{"formula": "Cs₂YPuO₆", "sg": "Fm3̄m", "xc": "r2SCAN shifted to the HSE06 gap", "energy at which direct absorption first reaches 10 per micrometre [eV]": 2.97, "direct contribution to the absorption coefficient at 589 nm [per μm]": 0.00, "ideal PCE at 0.5 μm absorber thickness (direct transitions only) [%]": 5.5}
{"formula": "PdPaBr₆", "sg": "C2/m", "xc": "r2SCAN+rVV10 shifted to the HSE06 gap", "energy at which direct absorption first reaches 10 per micrometre [eV]": 1.94, "ideal PCE at 0.5 μm absorber thickness (direct transitions only) [%]": 22.7}
{"formula": "Fr₂KSbBr₆", "sg": "Fm3̄m", "xc": "r2SCAN+rVV10 shifted to the HSE06 gap", "energy at which direct absorption first reaches 10 per micrometre [eV]": 3.78, "direct contribution to the absorption coefficient at 589 nm [per μm]": 0.00, "ideal PCE at 0.5 μm absorber thickness (direct transitions only) [%]": 0.9}
{"formula": "PdPaI6", "sg": "C2/m", "xc": "r2SCAN+rVV10 shifted to the HSE06 gap", "energy at which direct absorption first reaches 10 per micrometre [eV]": 1.34, "ideal PCE at 0.5 μm absorber thickness (direct transitions only) [%]": 31.9}
{"formula": "Rb₂RhSe₂", "sg": "Immm", "xc": "r2SCAN+rVV10 shifted to the HSE06 gap", "energy at which direct absorption first reaches 10 per micrometre [eV]": 1.55, "ideal PCE at 0.5 μm absorber thickness (direct transitions only) [%]": 29.3}
{"formula": "H", "sg": "Pa3̄", "xc": "r2SCAN+rVV10 shifted to the HSE06 gap", "energy at which direct absorption first reaches 10 per micrometre [eV]": 11.51, "direct contribution to the absorption coefficient at 589 nm [per μm]": 0.00, "ideal PCE at 0.5 μm absorber thickness (direct transitions only) [%]": 0.0}
{"formula": "Gd2Hf2O7", "sg": "Fd-3m", "xc": "r2SCAN shifted to the HSE06 gap", "energy at which direct absorption first reaches 10 per micrometre [eV]": 5.99, "direct contribution to the absorption coefficient at 589 nm [per μm]": 0.00, "ideal PCE at 0.5 μm absorber thickness (direct transitions only) [%]": 0.0}
{"formula": "Sr₄MnTi₃O₁₂", "sg": "Im3̄m", "xc": "r2SCAN+U shifted to the HSE06 gap", "energy at which direct absorption first reaches 10 per micrometre [eV]": 3.92, "direct contribution to the absorption coefficient at 589 nm [per μm]": 0.00, "ideal PCE at 0.5 μm absorber thickness (direct transitions only) [%]": 1.1}
{"formula": "MgMnO₂", "sg": "Fd3̄m", "xc": "r2SCAN+U shifted to the HSE06 gap", "energy at which direct absorption first reaches 10 per micrometre [eV]": 5.34, "direct contribution to the absorption coefficient at 589 nm [per μm]": 0.00, "ideal PCE at 0.5 μm absorber thickness (direct transitions only) [%]": 0.0}
{"formula": "C₈H₂₄Cl₆N₂Re", "sg": "Fm3̄m", "xc": "r2SCAN+rVV10 shifted to the HSE06 gap", "energy at which direct absorption first reaches 10 per micrometre [eV]": 4.88, "direct contribution to the absorption coefficient at 589 nm [per μm]": 0.00, "ideal PCE at 0.5 μm absorber thickness (direct transitions only) [%]": 0.0}
{"formula": "cubic perovskite RbPbF3", "sg": "Pm-3m", "xc": "r2SCAN shifted to the HSE06 gap", "energy at which direct absorption first reaches 10 per micrometre [eV]": 4.60, "direct contribution to the absorption coefficient at 589 nm [per μm]": 0.00, "ideal PCE at 0.5 μm absorber thickness (direct transitions only) [%]": 0.0}
{"formula": "Rb2PtCl6", "sg": "Fm-3m", "xc": "r2SCAN+rVV10 shifted to the HSE06 gap", "energy at which direct absorption first reaches 10 per micrometre [eV]": 4.06, "direct contribution to the absorption coefficient at 589 nm [per μm]": 0.00, "ideal PCE at 0.5 μm absorber thickness (direct transitions only) [%]": 1.0}